Calculated properties

Formula  Theory  Remark  Result
Zn₃P₂(001) (P4₂/nmc)/DyCl₃(001) (Cmcm)  r2SCAN+rVV10 with HSE06 band edges  4f levels left out  hole barrier from Zn₃P₂ into DyCl₃ 4.49 eV; electron barrier from DyCl₃ into Zn₃P₂ 0.876 eV
GaAs₁₋ₓPₓ (x = 0.3125)–InₓAl₁₋ₓP (x = 0.4375) heterointerface grown on GaAs(110)  HSE06+SOC  -  electron barrier from GaAs₀.₆₈₇₅P₀.₃₁₂₅ into In₀.₄₃₇₅Al₀.₅₆₂₅P -0.00835 eV; hole barrier from GaAs₀.₆₈₇₅P₀.₃₁₂₅ into In₀.₄₃₇₅Al₀.₅₆₂₅P 0.700 eV; calculated bandgap of GaAs₀.₆₈₇₅P₀.₃₁₂₅ 1.50 eV; calculated bandgap of In₀.₄₃₇₅Al₀.₅₆₂₅P 2.20 eV